Simulation summary

Compound	Symmetry	Functional	Remark	E_mix (ref. In4GaAs2Sb3 and In4GaP2Sb3, both Cm) [meV per atom]
As1 Ga1 In4 P1 Sb3	No. 8	PBE0	doubtful: it includes the strain energy of another functional's geometry	0.283